Pd$_{2}$Si (Pnma, orthorhombic), neutral Pd-site vacancy, site 4c at 0.14 0.25 0.57, Pd-rich by DFT-r2SCAN → ΔE$_{f}$ without atomic relaxation 2.07 eV, change in net magnetic moment 0.0 μ_B
SnCa$_{6}$O$_{8}$ (Fm$\bar{3}$m, cubic), (100) surface plane, terminated by O over Ca$_{4}$O$_{2}$ and, on the other side, terminated by Ca$_{2}$SnO$_{4}$ over O by DFT-r2SCAN → averaged surface energy E$_{surf}$ 0.80 J/m², occupied surface-state level above the bulk VBM 0.39 eV, energy of the lowest unoccupied surface state below the CBM 0.24 eV, directionally averaged mean tensile surface stress f 1.6 N/m
Ga$_{2}$TeS$_{4}$ (I4/m, tetragonal), N substituting for S by r2SCAN+rVV10 with HSE06 band edges (remark: further charges may be stable) → zero-phonon transition energy for electron capture by the q = 0 defect 1.92 eV, d$_{FC}$ (electron capture, initial charge state 0) 0.42 eV, avg. phonon energy (e⁻ capture at q = 0) 41 meV, lower bound on the HR factor for electron capture at charge 0 10.2, classical barrier for electron capture by multiphonon emission at a center of charge 0 1.35 eV, emission maximum assuming radiative electron capture by a center of charge 0 1.50 eV
Zn$_{2}$SeS (P$\bar{4}$m2, tetragonal), F substituting for S by r2SCAN with HSE06 band edges → zero-phonon line for hole capture in charge state -1 1.69 eV, Franck–Condon shift for hole capture at charge -1 0.71 eV, average phonon energy for hole capture in charge state -1 23 meV, classical hole capture barrier from the configuration coordinate diagram (initial charge -1) 0.34 eV, luminescence peak if a centre of charge -1 captures a hole radiatively 0.98 eV, emission FWHM at room temperature for hole capture in charge state -1 0.46 eV
baddeleyite-type HfO$_{2}$, S substituting for O next to W substituting for Hf by DFT-HSE06 (remark: a level of S_O–W_Hf may be missing) → (4+/2+) thermodynamic transition level above the valence band edge 1.49 eV, (4+/2+) thermodynamic transition level below the conduction band edge 4.19 eV, (2+/+) thermodynamic transition level above the valence band edge 2.75 eV, (2+/+) thermodynamic transition level below the conduction band edge 2.94 eV, (+/0) thermodynamic transition level above the valence band edge 3.24 eV, (+/0) thermodynamic transition level below the conduction band edge 2.44 eV
HfScCuSe$_{4}$ (Imma, orthorhombic), Sc-site vacancy, in the growth that favours it most by r2SCAN with HSE06 band edges (remark: further charges may be stable) → E$_{form}$ (E$_{F}$ at midgap) 1.96 eV
Ga$_{2}$CoSc (Cmcm, orthorhombic), (021) surface plane, terminated by Sc over Ga by DFT-r2SCAN → E$_{vac}$ − E$_{F}$ 3.9 eV
ZrHfO$_{4}$ (P$\bar{1}$, triclinic), H interstitial defect by DFT-HSE06 → (+/-) thermodynamic transition level above the valence band edge 4.02 eV, (+/-) thermodynamic transition level below the conduction band edge 1.41 eV
hexagonal Laves phase Fe$_{2}$Ti, (10$\bar{1}$1) surface plane, terminated by half a layer of Fe over TiFe by DFT-r2SCAN → outward relaxation of surface Fe atoms relative to the slab center -0.11 Å
InZnAgSe$_{3}$ (Cm, monoclinic), Sn substituting for In by r2SCAN+rVV10 with HSE06 band edges → (+/0) thermodynamic transition level above the valence band edge 0.94 eV, (+/0) thermodynamic transition level below the conduction band edge 0.01 eV
C-type Y$_{2}$O$_{3}$, Al substituting for Y next to Al substituting for Y by DFT-HSE06 (remark: the host may rearrange around Al_Y–Al_Y(+2)) → binding energy for Al$_{Y}^{+}$ + Al$_{Y}^{+}$ -> (Al$_{Y}$–Al$_{Y}$)$^{2+}$ (energy released on pairing) 0.68 eV
Ag2In2TeS3 (C2), (20-1) surface, ending in Ag over S and, on the other side, ending in S over In by r2SCAN+rVV10 → averaged surface energy E$_{surf}$ 0.48 J/m², directionally averaged mean tensile surface stress f 0.0 N/m
AgBaSeF (P4/nmm, tetragonal), H interstitial defect by DFT-HSE06 → (+/-) thermodynamic transition level above the valence band edge 1.49 eV, (+/-) thermodynamic transition level below the conduction band edge 0.78 eV
Hf2Ta2Al3 (P6/mmm), (0001) surface, ending in 3 Al over Ta by DFT-r2SCAN → E$_{vac}$ − E$_{F}$ 4.5 eV
InCu$_{2}$Tm$_{2}$ (P4/mbm, tetragonal), (110) surface plane, terminated by half a layer of In over Tm by DFT-r2SCAN → outward relaxation of surface In atoms relative to the slab center -0.17 Å
Zn$_{2}$GeSiN$_{4}$ (P2$_{1}$, monoclinic), Co substituting for Zn, site 2a at 0.08 0 0.37, in equilibrium with the phases into which the crystal would decompose by r2SCAN with HSE06 band edges → E$_{form}$ (E$_{F}$ at midgap) 1.71 eV
Ni$_{9}$Mg$_{2}$Ce (R$\bar{3}$m, rhombohedral), (10$\bar{1}$1) surface plane, terminated by Ce over Ni and, on the other side, terminated by Ni over Mg by DFT-r2SCAN → averaged surface energy E$_{surf}$ 1.92 J/m², directionally averaged mean tensile surface stress f 1.4 N/m
Al$_{2}$Sr$_{3}$Ge$_{2}$ (Immm, orthorhombic), isolated Sb solute atom by DFT-r2SCAN (remark: it replaces Ge; with a chemical potential of -1.37 eV for the replaced atom) → E$_{sol}$ relative to the pure solute element -1.85 eV
GaSe0.625S0.375 (P63/mmc), random alloy by r2SCAN+rVV10 → ΔE$_{f}$ -0.7 eV atom⁻¹
α-Cu$_{2}$P$_{2}$O$_{7}$, (110) surface plane, terminated by 3 O over Cu by DFT-r2SCAN → energy of the lowest unoccupied surface state below the CBM 0.67 eV, direction-averaged surface stress (tensile positive) 2.2 N/m
CrAlMgO$_{4}$ spinel (Imma, orthorhombic), (013) surface plane, terminated by half a layer of Cr over 2 O, from the bulk band edges by DFT-HSE06 → CBM depth below vacuum 1.6 eV
Sb3AsS6 (Cmc21) by r2SCAN+rVV10 → exfoliation energy 20.3 meV Å⁻², E$_{exfoliation}$ 70 meV atom⁻¹, exfoliation energy E$_{exf}$ with the layer frozen at its bulk geometry 26.7 meV Å⁻², exfoliation energy for a more favorable stacking order 20.8 meV Å⁻²
CsSbO$_{2}$ (C2/c, monoclinic), (11$\bar{1}$) surface plane, terminated by O over Sb, from the bulk band edges by DFT-HSE06 → CBM depth below vacuum 1.9 eV
Sr2CoOsO6 (I4/m), (101) surface, ending in half a plane of Co over O by DFT-r2SCAN → outward relaxation of surface Co atoms relative to the slab center -0.61 Å
BaMo0.7Zr0.3(PO4)2 (P-1), random alloy by r2SCAN+U → V/N 14 Å^3/atom
SrBi2Te4 (R-3m), (0001) surface, ending in Te over Bi, from the bulk band edges by r2SCAN+rVV10 → CBM depth below vacuum 4.4 eV
LaCrSe3 (Pnma), (101) surface, ending in Se over La, from the bulk band edges by DFT-HSE06 → ionization potential (IP) 5.3 eV
quartz-type BAsO4 (P3121), F on O's site, site 6c at 0.08 0.69 0.78 by DFT-HSE06 → (+/-) thermodynamic transition level above the valence band edge 3.90 eV, (+/-) thermodynamic transition level below the conduction band edge 2.67 eV
stibioclaudetite (SbAsO$_{3}$), antisite Sb on the As sublattice, in the growth that favours it most by r2SCAN+rVV10 with HSE06 band edges → E$_{form}$ (E$_{F}$ at midgap) 0.21 eV
zinc blende GaP, Ru hopping between interstitial positions, 2+ charge state by RPA+ on r2SCAN's orbitals (remark: At the highest saddle the closed shell isn't the lowest electronic state; If the spin changes on the way, to 2 unpaired electrons, the barrier in r2SCAN in the smaller cell could be as low as 1.57 eV; r2SCAN's gap at that k-point is only 0.33 eV in one structure, and the RPA is unsure at small gaps) → 3D migration barrier 1.81 eV
trirutile MgBi$_{2}$O$_{6}$, Sn substituting for Bi, in equilibrium with the phases into which the crystal would decompose by r2SCAN with HSE06 band edges (remark: further charges may be stable) → E$_{form}$ (E$_{F}$ at midgap) 1.71 eV
CdYbNa$_{2}$Sb$_{2}$ (Pmc2$_{1}$, orthorhombic), (010) surface plane, terminated by Na over Sb by r2SCAN+rVV10 → E$_{vac}$ − E$_{F}$ 2.4 eV